Simulation summary

- orthorhombic Co2Sm3Ge3 (space group Cmcm): r2SCAN meta-GGA (remark: 4f moments left out) net spin moment 0.00 Bohr magnetons per atom
- orthorhombic BiSbS4 (space group Cmc2_1): vdW-DF-cx net spin moment 0.00 Bohr magnetons per atom
- triclinic Nb2Sb3S4 (space group P-1): r2SCAN+D4 (remark: the magnetic order is undecided) net spin moment 0.00 Bohr magnetons per atom
- MgNi2P2 (space group I4/mmm): r2SCAN meta-GGA net spin moment 0.00 Bohr magnetons per atom
- Ti2B2O7 (space group C2/c): r2SCAN meta-GGA net spin moment 0.00 Bohr magnetons per atom
- Ba2HfS4 (space group I4/mmm): r2SCAN+rVV10 net spin moment 0.00 Bohr magnetons per atom
- orthorhombic In2ZnF6 (space group Pnma): HSEsol net spin moment 0.00 Bohr magnetons per atom
- monoclinic IrCs20As3S16F8 (space group Cm): r2SCAN meta-GGA net spin moment 0.00 Bohr magnetons per atom
- trigonal Cr2Ni5O8 (space group P-3): r2SCAN meta-GGA net spin moment 0.00 Bohr magnetons per atom
- trigonal Al2WTi3 (space group P-3m1): r2SCAN meta-GGA net spin moment 0.00 Bohr magnetons per atom
- monoclinic InSbO2F4 (space group C2/m): r2SCAN+rVV10 net spin moment 0.00 Bohr magnetons per atom
- RhSn (space group P6/mmm): r2SCAN meta-GGA net spin moment 0.00 Bohr magnetons per atom
- Zr4Hg4C3 (space group P-3m1): r2SCAN meta-GGA net spin moment 0.00 Bohr magnetons per atom
- orthorhombic Co2ZrScSi2 (space group Pmc2_1): r2SCAN meta-GGA net spin moment 0.00 Bohr magnetons per atom
- rhombohedral Pt4Sr5Sb4Cl2 (space group R-3m): r2SCAN+rVV10 net spin moment 0.00 Bohr magnetons per atom
- tetragonal Ta5As4 (space group I4/m): r2SCAN meta-GGA net spin moment 0.00 Bohr magnetons per atom
- rhombohedral YRbTeSe (space group R3m): r2SCAN meta-GGA net spin moment 0.00 Bohr magnetons per atom
- monoclinic HfTe3 (space group P2_1/m): vdW-DF-cx net spin moment 0.00 Bohr magnetons per atom
- orthorhombic Tm2SrSe4 (space group Pnma): r2SCAN+rVV10 (remark: 4f moments left out) net spin moment 0.00 Bohr magnetons per atom
- tetragonal Al5GaFe10 (space group I422): r2SCAN meta-GGA (remark: the magnetic order is undecided) net spin moment 1.49 Bohr magnetons per atom
- beta-NaFeO2-type InLiSe2: r2SCAN+rVV10 net spin moment 0.00 Bohr magnetons per atom
- rhombohedral Cu4NiSb2 (space group R-3m): r2SCAN meta-GGA net spin moment 0.00 Bohr magnetons per atom
- orthorhombic Lu3GeC (space group Cmcm): r2SCAN meta-GGA net spin moment 0.00 Bohr magnetons per atom
- NdOBr (space group P4/nmm): r2SCAN meta-GGA (remark: 4f moments left out) net spin moment 0.00 Bohr magnetons per atom
- hexagonal Ga3Au3Zr2Rb (space group P-6m2): r2SCAN+rVV10 net spin moment 0.00 Bohr magnetons per atom
- hexagonal Ni13Dy3B2 (space group P6/mmm): r2SCAN meta-GGA (remark: 4f moments left out; the magnetic order is undecided) net spin moment 0.00 Bohr magnetons per atom
- Nb3S4 (space group Pnnm): r2SCAN+rVV10 net spin moment 0.00 Bohr magnetons per atom
- tetragonal In2MgSe4 (space group I-4): HSE06 hybrid DFT net spin moment 0.00 Bohr magnetons per atom
- monoclinic AlCaGeN3 (space group P2_1): r2SCAN+rVV10 net spin moment 0.00 Bohr magnetons per atom
- Hf5Ti8Se12S14 (space group P-3m1): r2SCAN+rVV10 (remark: the magnetic order is undecided) net spin moment 0.00 Bohr magnetons per atom
- monoclinic CdAg2SiO4 (space group Pc): r2SCAN meta-GGA net spin moment 0.00 Bohr magnetons per atom
- triclinic InAgLu22Ba12O48 (space group P1): r2SCAN meta-GGA net spin moment 0.00 Bohr magnetons per atom